{"compound": "SnBiAuTe4", "system": "sheet", "method": "vdW-DF", "remark": "doubtful", "workfunction [eV]": 4.72}